Calculated properties

r2SCAN run on Ga2Al3As5 (space group C2), neutral Al vacancy (site 2 of 2), 40-atom cell finished: mean outward shift of the defect site's first shell of neighbours = -0.069 Å, largest shift of a host atom = 0.074 Å
r2SCAN run on AsGa6P4Sb (space group P3m1, trigonal), neutral phosphorus vacancy (V_P) (site 1 of 4), supercell of 36 atoms finished: mean outward shift of the defect site's first shell of neighbours = -0.295 Å, largest shift of a host atom = 0.532 Å
r2SCAN run on F4O2OsRb2 (space group C2/m, monoclinic), neutral osmium vacancy (V_Os), supercell of 36 atoms finished: mean outward shift of the defect site's first shell of neighbours = -1.508 Å, largest shift of a host atom = 1.608 Å
r2SCAN run on H6Li4Ru (space group R-3c, rhombohedral), neutral lithium vacancy (V_Li) (6-fold site), supercell of 44 atoms finished: mean outward shift of the defect site's first shell of neighbours = 0.117 Å
r2SCAN run on AsPt8Sc2 (space group P4/mmm, tetragonal), neutral platinum vacancy (V_Pt) (site 2 of 3), supercell of 33 atoms finished: mean outward shift of the defect site's first shell of neighbours = -0.024 Å, largest shift of a host atom = 0.079 Å
r2SCAN run on Ti8C4N3O (space group R-3m), neutral Ti vacancy (next to 3 C and 3 N), 32-atom cell finished: mean outward shift of the defect site's first shell of neighbours = 0.074 Å, largest shift of a host atom = 0.097 Å
r2SCAN run on Ca2Au3Sn2 (space group C2/m), neutral Ca vacancy (next to 7 Au, 1 Ca and 6 Sn), 42-atom cell finished: mean outward shift of the defect site's first shell of neighbours = -0.089 Å, largest shift of a host atom = 0.941 Å
r²SCAN+D3(BJ) run on Se3TeZn4 (space group Pmm2, orthorhombic), neutral tellurium vacancy (V_Te), supercell of 32 atoms finished: mean outward shift of the defect site's first shell of neighbours = -0.175 Å, largest shift of a host atom = 0.408 Å
r2SCAN run on Na2CdBr4 (space group Cmmm), neutral Na vacancy, 28-atom cell finished: mean outward shift of the defect site's first shell of neighbours = 0.030 Å, largest shift of a host atom = 0.100 Å
r2SCAN run on KNa2NiO2 (space group I4/mmm, tetragonal), neutral sodium vacancy (V_Na), supercell of 30 atoms finished: mean outward shift of the defect site's first shell of neighbours = 0.146 Å, largest shift of a host atom = 0.528 Å
r2SCAN run on O9ReW2 (space group Cmmm, orthorhombic), neutral rhenium antisite on the tungsten site (Re_W), supercell of 24 atoms finished: mean outward shift of the defect site's first shell of neighbours = -0.019 Å, largest shift of a host atom = 0.033 Å
r2SCAN run on Al6AsSb5 (space group Cm, monoclinic), neutral antimony vacancy (V_Sb) (site 3 of 5), supercell of 48 atoms finished: mean outward shift of the defect site's first shell of neighbours = -0.350 Å, largest shift of a host atom = 0.740 Å
r2SCAN run on Ni9SbSi2 (space group P4/mmm, tetragonal), neutral antimony antisite on the silicon site (Sb_Si), supercell of 48 atoms finished: mean outward shift of the defect site's first shell of neighbours = 0.082 Å, largest shift of a host atom = 0.093 Å
r2SCAN run on Al5Fe (space group I4/mcm, tetragonal), neutral aluminum antisite on the iron site (Al_Fe), supercell of 24 atoms finished: mean outward shift of the defect site's first shell of neighbours = 0.141 Å, largest shift of a host atom = 0.151 Å
r2SCAN run on Co2Cu5Ni (space group Pmm2, orthorhombic), neutral copper antisite on the cobalt site (Cu_Co) (site 2 of 2), supercell of 32 atoms finished: mean outward shift of the defect site's first shell of neighbours = 0.012 Å, largest shift of a host atom = 0.040 Å
PBEsol run on Ni4Si4V3 (space group Immm, orthorhombic), neutral nickel vacancy (Vac_Ni), supercell of 33 atoms finished: mean outward shift of the defect site's first shell of neighbours = -0.195 Å, largest shift of a host atom = 0.239 Å
r2SCAN run on RbKAuSb (space group Ama2), neutral Au-on-Sb antisite, 32-atom cell finished: mean outward shift of the defect site's first shell of neighbours = -0.048 Å, largest shift of a host atom = 0.788 Å
r2SCAN run on VW2Si6 (space group C222), neutral V vacancy, 36-atom cell finished: mean outward shift of the defect site's first shell of neighbours = -0.037 Å, largest shift of a host atom = 0.094 Å
r2SCAN run on InN8Sc7 (space group Pmmm, orthorhombic), neutral indium antisite on the scandium site (In_Sc) (site 1 of 4), supercell of 32 atoms finished: mean outward shift of the defect site's first shell of neighbours = 0.057 Å, largest shift of a host atom = 0.068 Å
r2SCAN run on ZnAl2SnO6 (space group R3), neutral Al vacancy (site 1 of 2), 40-atom cell finished: mean outward shift of the defect site's first shell of neighbours = 0.193 Å, largest shift of a host atom = 0.354 Å
r2SCAN run on La2Sn5 (space group P2/m), neutral La vacancy (10-fold site), 28-atom cell finished: mean outward shift of the defect site's first shell of neighbours = -0.111 Å, largest shift of a host atom = 0.277 Å
PBEsol run on AsGdOZn (space group P4/nmm, tetragonal), neutral arsenic antisite on the gadolinium site (As_Gd), supercell of 32 atoms finished: mean outward shift of the defect site's first shell of neighbours = -0.117 Å, largest shift of a host atom = 0.123 Å
r2SCAN run on FeNi3Pd3Pt (space group P-4m2, tetragonal), neutral nickel antisite on the platinum site (Ni_Pt), supercell of 32 atoms finished: mean outward shift of the defect site's first shell of neighbours = -0.043 Å, largest shift of a host atom = 0.088 Å
r2SCAN run on YRhAu2 (space group P4/mmm), neutral Y vacancy, 32-atom cell finished: mean outward shift of the defect site's first shell of neighbours = -0.082 Å, largest shift of a host atom = 0.134 Å
r2SCAN run on AsPdZr (space group P6_3/mmc, hexagonal), neutral palladium antisite on the zirconium site (Pd_Zr) (site 2 of 2), supercell of 36 atoms finished: mean outward shift of the defect site's first shell of neighbours = -0.004 Å, largest shift of a host atom = 0.104 Å
r2SCAN run on Mn2O3 (space group Ia-3, cubic), neutral oxygen vacancy (V_O), supercell of 40 atoms finished: mean outward shift of the defect site's first shell of neighbours = -0.035 Å, largest shift of a host atom = 0.235 Å
r2SCAN run on Ba3O9Sb2Y (space group P-3m1, trigonal), neutral oxygen vacancy (V_O) (next to 2 Sb), supercell of 30 atoms finished: mean outward shift of the defect site's first shell of neighbours = -0.114 Å, largest shift of a host atom = 0.158 Å
r2SCAN run on Al4Ba7Ge9 (space group Fmm2, orthorhombic), neutral germanium vacancy (V_Ge) (site 3 of 5), supercell of 40 atoms finished: mean outward shift of the defect site's first shell of neighbours = -0.119 Å, largest shift of a host atom = 0.329 Å
r2SCAN run on AgIn4 (space group I4/mmm, tetragonal), neutral indium vacancy (V_In) (next to 4 Ag and 8 In), supercell of 25 atoms finished: mean outward shift of the defect site's first shell of neighbours = -0.128 Å, largest shift of a host atom = 0.229 Å
r2SCAN run on B4HfNb2 (space group Immm, orthorhombic), neutral hafnium antisite on the niobium site (Hf_Nb), supercell of 35 atoms finished: mean outward shift of the defect site's first shell of neighbours = 0.014 Å, largest shift of a host atom = 0.018 Å
r2SCAN run on Al2As6BGa3 (space group C2, monoclinic), neutral aluminum vacancy (V_Al) (site 1 of 2), supercell of 72 atoms finished: mean outward shift of the defect site's first shell of neighbours = -0.203 Å, largest shift of a host atom = 0.273 Å
r2SCAN run on AlInIr6 (space group P4/mmm, tetragonal), neutral indium vacancy (V_In), supercell of 32 atoms finished: mean outward shift of the defect site's first shell of neighbours = -0.099 Å, largest shift of a host atom = 0.130 Å